Crystal	Symmetry	System	lab value	Method	Lattice thermal conductivity (a) [W/(m K)]	Lattice thermal conductivity (b) [W/(m K)]	Lattice thermal conductivity (c) [W/(m K)]
baddeleyite TiO2	-	at 300 K	TiO2 (rutile, P42/mnm): thermal conductivity 8.79 W/(m K) (single crystal, in the basal plane, 291 K), thermal conductivity 12.9 W/(m K) (along c, 298 K)	DFT (r2SCAN)	9.3	9.6	9.1
Zr3O3N2	Cmcm, no. 63	at 300 K	-	DFT (r2SCAN)	16	12	17